DFT results

Q: What does LDA (VWN) give for PtZrSe$_{4}$ (space group P-3m1, No. 164) (uniaxial strain ε = -3% along [11-20])?
A: The average DOS within approximately ±0.2 eV of the Fermi level is 0.188 states/eV per atom.

Q: What does PBEsol give for Pt3Ge (space group C2/m)?
A: The atomic volume is 15.0 Å3/atom.

Q: What does rev-vdW-DF2 give for GaIn$_{3}$Se$_{4}$ (space group P3m1, No. 156) (+1% (0001) biaxial strain)?
A: The E$_{strained}$ − E$_{unstrained}$ is 1.315 meV/atom and the mean biaxial stress (tension positive) is 0.720 GPa.

Q: What does PET-MAD-S 1.6 (machine-learned potential) give for GaAl6NAs6 (space group Cm)?
A: The incompressibility is 76 GPa.

Q: What does r²SCAN give for Cu$_{2}$La (space group P6/mmm, No. 191)?
A: The ΔH$_{f}$ is -0.21 eV atom⁻¹.

Task: estimate the SevenNet-0 (machine-learned potential) result for Cu$_{2}$SrN$_{2}$ (space group P2/m, No. 10) (+0.75% (010) biaxial strain).
Answer: atomic volume 14.4 Å3/atom

Q: What does PBE give for InAuMnZr (space group P4mm, No. 99)?
A: The calculated band gap is 0.00 eV.

Q: What does AM05 give for Ge2HfZrO6 (space group R3m) (remark: doubtful)?
A: The electron effective mass is 0.79 m₀.

Q: What does SevenNet-0 (machine-learned potential) give for SnHfSrBaO$_{6}$ (space group P4/nmm, No. 129)?
A: The Hill shear modulus is 89.69 GPa, the Young's modulus (Voigt–Reuss–Hill average) is 224.5 GPa, the C11 is 264.8 GPa, the C12 is 99.25 GPa, the C13 is 84.32 GPa and the C33 is 290.9 GPa.

Q: What does MS2 give for a 2D slab of TaS$_{2}$ (tantalum disulfide)?
A: The average DOS within approximately ±0.2 eV of the Fermi level is 0.743 states/eV per atom.

Task: estimate the PBE result for PtSrSb (space group P-6m2, No. 187) (using the BaPtSb cell parameters).
Answer: calculated band gap 0.00 eV

Q: What does MACE-MPA-0 (machine-learned potential) give for NbRuSr$_{2}$O$_{6}$ (space group I4/m, No. 87) (+0.75% (001) biaxial strain)?
A: The E$_{strained}$ − E$_{unstrained}$ is 0.987 meV/atom and the mean biaxial stress (tension positive) is 1.594 GPa.